First-principles data

Crystal & Symmetry & Case & Method & Remark & Result \\
\hline
Cl/Si(100)-(2×1) at 1 ML, one Cl on every dimer atom, with 6.8 per nm² of the Cl exchanged for F & - & one impact of a neutral 25 eV Ar atom, vertical incidence, aimed 0.1 Å from the highest Si, line passing 0.59 Å from an F at z = +1.5 Å and 0.10 Å from an Si at z = 0 (z up from the top), slab 0 K & r²SCAN molecular dynamics & not checked against measurements; one trajectory, not a mean & N_broken, slab bonds still broken between remaining atoms after relaxing 2; number of new bonds in the slab between the atoms that remain, after relaxing 2 \\
amorphous indium gallium oxide with an atomic In:Ga ratio of 2:1 & - & Ga atom (bonded to 6 O; 3.50 Å from the defect) at an O vacancy holding one H (charge +1; as H on metal; the missing O was bonded to 2 In and 2 Ga; nearest metals Ga at 1.8 Å, Ga at 2.6 Å, In at 2.7 Å, Ga at 3.5 Å and Ga at 3.5 Å) & DFT (r2SCAN) & not checked against measurements; a learned potential made the glass; includes a lasting rearrangement of the glass; without the cell's charged background, about 0.2 eV higher per unit of positive charge; with the core hole its sign may differ & initial-state Ga 1s core-level shift (CLS) from the mean Ga binding energy in the defect-free film -0.14 eV; initial-state Ga 1s core-level shift (CLS) from the same atom's binding energy in the pristine structure 0.16 eV \\
interstitial hydrogen close to the interface between pseudomorphic Al0.25Ga0.75As and GaAs(001) & - & 2.8 Å into the Al0.25Ga0.75As from interface 1, bonded to 1 As + 1 Ga at charge +1, bonded to 1 Al at charge -1 & HISS & one site in one model; a metastable level in HSE06; the same calculation in HSE06 missed its lab check & defect transition level (0/-1) above E_V of GaAs 0.36 eV \\
scission of surface-bound Ir(CH2CHCH2)(CO)3 into surface-bound Ir(CO)3 and CH2CHCH2 on Ir(211) predosed with H to 5.5 atoms/nm² & - & lateral cell area: 1.82 nm² & harmonic transition-state theory on RPBE//rev-vdW-DF2 & the barrier may be far too high, as the path may not begin at the reactant's lowest pose; may be too fast, as any rise to the separated fragments isn't counted & log10 of the reactive uptake coefficient at 300 °C, excluding site blocking by the layer -4.9 \\
MoN & Pnma, no. 62 & Na diffusion via vacancies, replacing molybdenum, paired with a molybdenum vacancy, axes b < c < a, rich limits from the pure elements or spontaneous vacancy formation, competing compounds not considered & PBEsol on r²SCAN geometries & the same calculation in r2SCAN missed its lab check; the perfect host can distort, which makes this less sure; a structure wasn't relaxed in its final electronic state; diffusion in real samples may be far faster & activation energy for diffusion including vacancy formation in the molybdenum-rich limit 3.92 eV; activation energy for diffusion including vacancy formation in the nitrogen-rich limit 2.85 eV \\
Aurivillius-phase SrBi$_{2}$Ta$_{2}$O$_{9}$ & Cmc2$_{1}$, no. 36 & substitutional Ir on the Bi site & DFT (r2SCAN) & - & Ir–O nearest-neighbour bond length for charge 0 1.95 Å; off-centre displacement of the Ir atom at charge 0 0.47 Å; Ir–O nearest-neighbour bond length for charge -1 1.98 Å; off-centre displacement of the Ir atom at charge -1 0.92 Å; Ir–O nearest-neighbour bond length for charge -2 2.05 Å; off-centre displacement of the Ir atom at charge -2 1.09 Å \\
gaseous Co(CO)3 & - & name: tricarbonylcobalt & G0W0@ωB97X-D3(BJ)//ωB97X-D3(BJ) & not checked against measurements & electron binding energy of occupied level 7, numbered downward from the highest with degenerate levels taken together 14.9 eV; electron binding energy of occupied level 8, numbered downward from the highest with degenerate levels taken together 16.0 eV; electron binding energy of occupied level 9, numbered downward from the highest with degenerate levels taken together 16.3 eV; electron binding energy of occupied level 10, numbered downward from the highest with degenerate levels taken together 16.3 eV; electron binding energy of occupied level 11, numbered downward from the highest with degenerate levels taken together 19.0 eV; electron binding energy of occupied level 12, numbered downward from the highest with degenerate levels taken together 19.2 eV \\
NiAl & Pm-3m, no. 221 & Mo randomly substituted for Ni, c = 6.1/100 per lattice site, or 12% relative to Ni sites only, static ions, directional average & PBEsol + Kubo-Greenwood & - & residual resistivity ρ_0 67.2 uOhm cm; ratio of residual resistivity ρ_0 to defect content 11 μΩ cm per % of sites \\
gaseous NbF4 & - & name: niobium tetrafluoride & binary-encounter-Bethe (BEB) theory on G0W0 levels//ωB97X-D3(BJ) & not checked against measurements & peak value of the total electron ionisation cross-section Q_ion 8.84 Å²; E(σ_max) for electron-impact ionization 112 eV \\
amorphous SiO2 with a surface OH density of 4.1 nm⁻² & - & band of the C-C stretch of CH3 bonded to C (mixed with the rock of CH3 bonded to C; the higher in wavenumber of 2 such; 2 modes per cell) at the reacting site after the step O-H* + SiMe3(NEt2) → O-SiMe2(NEt2)* + CH4, A_cell = 1.5 nm² & DFT-PBEsol & not checked against measurements; one small patch, and a learned potential made the glass; the product may have lower forms; rough, from few k-points & I_IR per cell (in-plane, x + y) 72 km/mol \\
4H-SiC & - & Mg–P complex (Mg_Si–P_Si), 4H polytype, charge +1, spin 1, on the quasi-cubic site of Si and the quasi-cubic site of Si, about C1 symmetry, nucleus: P with 4 C at 1.75 to 1.83 Å, part of the defect, 3.79 Å from the atom with the most spin & PBEsol on HSE06 geometries & the isotropic part lacks core polarization; in a test radical the isotropic part was over 25% off the all-electron value & A_iso(³¹P) -3.64 MHz; b(³¹P) (A∥ = a + 2b) 0.35 MHz \\
layered hexagonal AlN (layers constrained to be planar) co-doped with 4.17% Si on the cation sublattice and 4.17% C on the anion sublattice & - & zero external stress, random alloy modelled by one Al46Si2C2N46 SQS & HSE06 on r²SCAN+rVV10 geometries & not checked against measurements & energy above the wurtzite phase 243.1 meV per formula unit \\
CuAu-I ordered InGaAs2 & P-4m2, no. 115 & Au substituting for Ga (Au_Ga), alternating In and Ga (001) planes (real alloy largely random), charge state 0 & DFT (r2SCAN) & such values missed their lab check, which had only other elements; one k-point can split like atoms by about 0.3 eV & average initial-state In 3d core-level shift (CLS, binding-energy scale) from pristine bulk for 4 atoms in the shell 4.1 Å from the defect center, lower in value of the shell's 2 environments -0.04 eV; average initial-state In 3d core-level shift (CLS, binding-energy scale) from pristine bulk for 4 atoms in the shell 4.1 Å from the defect center, higher in value of the shell's 2 environments 0.02 eV; initial-state chemical shift of the Ga 2p binding energy with respect to the defect-free host, averaged over 4 atoms located 4.3 Å from the center of the defect -0.22 eV \\
lanthanum in place of an niobium atom in amorphous Ni60Nb40 & - & averaged over sites & DFT (r2SCAN) & not checked against measurements; a learned potential made the glass; only 2 sites gave a value & ΔE_sub, reference: bulk La, bulk Nb 1.37 eV \\
transition state of the gas-phase protolysis Pt(CH3)CpI2 + HI → PtCpI3 + CH4 & - & on the singlet potential energy surface & ωB97X-D3(BJ) & - & absolute value of the imaginary frequency 748 1/cm; length of the extra platinum-hydrogen bond connecting the two reaction partners 1.98 Å; MBO(Pt–H) for the additional bond between reactants 1 and 2 0.14; Hirshfeld partial charge summed over the first reactant's atoms 0.45 e \\
the reaction W(CH3)6* → W(CH2)(CH3)5* + H* on Si-terminated tetragonal WSi2(112) precovered with 14.5 Si per nm² & - & 1.24 nm² cell & r²SCAN+rVV10//rev-vdW-DF2 & the same calculation in rev-vdW-DF2 missed its lab check on clean surfaces' barriers; an adsorbed state may be short-lived; the search may have missed a lower arrangement of the layer; a lower path, on which other bonds change too, may exist; the barrier may be too low, as DFT didn't follow the whole path & energy barrier for the surface reaction from the adsorbed initial state 1.98 eV \\
amorphous indium zinc oxide with an atomic In:Zn ratio of 1:2 & - & O atom (bonded to 2 In and 2 Zn; 2.92 Å from the defect) at an O vacancy (charge 0; the missing O was bonded to 3 Zn; nearest metals Zn at 1.5 Å, Zn at 1.7 Å, Zn at 1.7 Å, Zn at 2.9 Å and Zn at 3.2 Å) & DFT (r2SCAN) & not checked against measurements; a learned potential made the glass; with the core hole its sign may differ & initial-state O 1s core-level shift (CLS) from the mean O binding energy in the defect-free film 0.15 eV; initial-state O 1s core-level shift (CLS) from the same atom's binding energy in the pristine structure 0.09 eV \\
non-crystalline GeSe2 & - & one Kr atom, most stable site in a single supercell, center 3.64 Å from the nearest unperturbed host atom, shortest guest–host distance d(Kr–Se) = 3.75 Å & rev-vdW-DF2 on r²SCAN+rVV10 geometries & not checked against measurements; a learned potential made the glass & E(host + dissolved gas) − E(host) − E(free gas) -0.28 eV \\
zinc-blende GaAs & F-43m, no. 216 & vacancy–H complex (V_As–H_i), spin state with total moment 1 μB for defect charge +1 and 0 μB for defect charge 0 & DFT (r2SCAN) & one charge is never the lowest (negative U) & mass-weighted displacement ΔQ between charge states +1 and 0 10.17 amu^½ Å; maximum atomic displacement between charge states +1 and 0 0.88 Å \\
underdense amorphous InGaZnO4 of density 5.24 g/cm³ & - & O atom (neighbours Ga at 1.93 Å (which has 5 O), Ga at 1.97 Å (4 O), Zn at 2.05 Å (5 O), In at 2.19 Å (5 O)), defect-free, melt-quenched sample 1, broadened by 1 eV, energy scale aligned to the experimental peak of ZnO & LAK with a full core hole on r²SCAN geometries & not checked against measurements; a learned potential made the glass & σ_peak (O K-edge absorption, 1st of 2 peaks) 0.95 Mb; σ_abs at O K-edge peak 2 of 2 1.44 Mb \\
rock-salt MgO & - & Sn substituting for Mg (Sn_Mg), spin state with total moment 0 μB for defect charge +2 and 1 μB for defect charge +1 & DFT (r2SCAN) & one charge is never the lowest (negative U); such values missed their lab check & relaxation energy in charge state +2, from the equilibrium geometry of charge state +1 1.60 eV; Huang-Rhys parameter for charge state +2, from the relaxed geometry of charge state +1 19; effective phonon energy ħΩ in charge state +2, along the +2/+1 configuration coordinate 80 meV; effective phonon energy ħΩ in charge state +1, along the +2/+1 configuration coordinate 74 meV; emission bandwidth at 0 K for hole capture by a center of charge +1 0.82 eV \\
oxygen interstitial (O_i) in a-In-Ga-Zn-O with In:Ga:Zn = 1:4:1 & - & averaged over sites & DD-PBE0 & a learned potential made the glass; not checked against measurements; it may sooner change its charge at most sites; a lower hop is often missed & lowest single-hop barrier (charge 0, the O-O bond passes to another pair of O) 1.51 eV \\
tin-doped Si3Ge (P-4m2) containing 3.8×10²⁰ cm⁻³ of substitutional Sn_Si (1.04% of that sublattice) & - & ordered alloy host, neutral dopants in a periodic supercell, site with 2 Si and 2 Ge neighbors, lattice fixed at undoped r2SCAN values, C_2v site, without spin-orbit coupling & HSE06 on r²SCAN geometries & not checked against measurements; another form is close in energy, and other methods may prefer it & electron–dopant scattering potential (rms matrix element × cell volume) for states 0.57 Å⁻¹ apart and 0.21 eV from the band edge 16 eV Å³ \\
TaB2 & P6/mmm, no. 191 & Sb substituting for B (Sb_B) & DFT (r2SCAN) & - & Bader charge on Sb -0.58 e; magnetic moment on the Sb atom 0 μ_B; Ω_rel 23.1 Å³; closest Sb-B contact 2.10 Å; closest Sb-Ta contact 2.67 Å \\
La-for-Mo substitution in a freestanding 2H-phase MoSe2 monolayer & - & - & r²SCAN+rVV10 + SOC & its spin or shape changed in this method; such values missed their lab check & (0/1-) level relative to the valence band maximum 0.70 eV; (0/1-) level's depth below the conduction band minimum 0.77 eV; absolute (0/-1) transition level (vacuum level = 0) -4.78 eV; (1-/2-) level relative to the valence band maximum 1.47 eV; (1-/2-) level's depth below the conduction band minimum -0.01 eV; absolute (-1/-2) transition level (vacuum level = 0) -4.01 eV \\
HfO2 & Pca21 & C on O's site next to C on O's site, charge 0, at a 4-fold site of O, C1 symmetry, local vibrational mode: the highest of 2, mainly a stretch of C-C & DFT (r2SCAN) & its lab check passed, but had no case like this & ¹²C→¹³C isotope shift of the harmonic frequency with both defect C atoms substituted -53.7 1/cm \\
aqueous reaction in which the HO2⁻ anion oxidizes the silicon–germanium bond of the SiGe model cluster Si(GeH3)(OH)2-GeH3 & - & 1 M etchant, +6 explicit H2O, multi-step oxidation & PBE0-D3(BJ)/SMD//B3LYP-D4 & this method missed its lab check; ωB97M-V's barriers for Ge and SiGe are far above those from measured etch rates & effective activation Gibbs energy at 25 °C (maximum rise above the lowest preceding minimum, reactants included) 47.5 kJ/mol; per-bond log10 TST rate (rate in s⁻¹) for 1 M etchant at T = 25 °C 4.5 \\
antiferrodistortive SrTiO3 & - & Zn substituting for Ti (Zn_Ti), charge -1, spin 1/2, about C1 symmetry, nucleus: Ti with 6 O at 1.86 to 2.04 Å, 1.96 Å from the atom with the most spin & hybrid DFT (HSE06) & this charge is never the stable one; some of the distortion may be the host's own & spin-up minus spin-down p occupation in the atom's PAW sphere -0.003 electrons; integrated d spin density inside the atomic PAW sphere -0.035 electrons \\
otherwise bare InP(110) & - & reaction AsH2C(CH3)3(g) + CH3* → AsHC(CH3)3* + CH4(g) (exchange with a surface group; the molecule's H atom bonds to the surface group's C atom, and the rest of the molecule stays on the surface) at a surface In atom, H bonded to a neighbouring P, A = 1.47 nm² per cell & rev-vdW-DF2//r²SCAN+rVV10 & not checked against measurements & E_a (relative to the adsorbed state) 1.01 eV; transition state energy with respect to the isolated reactants 0.11 eV; reverse barrier from the adsorbed products 1.39 eV \\
α-Al2O3 & R-3c & Ga on Al's site next to Ga on Al's site, charge -1, spin 1/2, about C1 symmetry, nucleus: O with 3 Al at 1.81 to 1.92 Å and 1 Ga at 1.98 Å, 1.98 Å from the atom with the most spin & hybrid DFT (HSE06) & this charge is never the stable one & spin-up minus spin-down p occupation in the atom's PAW sphere 0.069 electrons \\
an Al vacancy near the interface of SiO2 on the polar faces of Al0.25Ga0.75N & - & 1.4 Å into the Al0.25Ga0.75N from interface 2, the N face, (000-1), of Al0.25Ga0.75N against SiO2, at a site bonded to 4 N, Fermi level at the VBM of Al0.25Ga0.75N, against fcc Al & HISS & one site in one model; a hybrid's energy for a metal is a doubtful reference; not checked against measurements & formation energy (q = -1) 11.42 eV; formation energy (q = -2) 13.91 eV; formation energy (q = -3) 17.38 eV \\
rutile TiO2 & P42/mnm, no. 136 & Mo substituting for Ti (Mo_Ti), charge +1, spin 1/2, about Cs symmetry, nucleus: O with 2 Ti at 1.95 to 2.01 Å and 1 Mo at 1.98 Å, 1.98 Å from the atom with the most spin, mean of 2 alike & hybrid DFT (HSE06) & its structure isn't quite that of the measured centre & ¹⁷O HFC principal value A_ii (lowest in magnitude) 7.39 MHz; ¹⁷O A-tensor eigenvalue of intermediate magnitude 9.89 MHz; ¹⁷O A-tensor eigenvalue of largest magnitude -11.4 MHz; core correction A_1c to the ¹⁷O Fermi-contact hyperfine coupling 2.90 MHz \\